cubic K6VBr8 (Fm-3m); r2SCAN+U+rVV10; main component V_zz of the EFG tensor at K 1.25 ×10²¹ V/m²; asymmetry parameter η of the K EFG tensor 0.59; modulus of the potassium nuclear quadrupole coupling e²Qq/h 1.82 MHz; highest-frequency K NQR line 0.960 MHz; main component V_zz of the EFG tensor at V 0.00 ×10²¹ V/m²